- monoclinic GdGaO3 in C2/m, #12: HSE06 (remark: doubtful: the cell and its end members may not have kept one structure) energy of mixing from Ga2O3 and Gd2O3 in the C2/m structure 137.6 meV/atom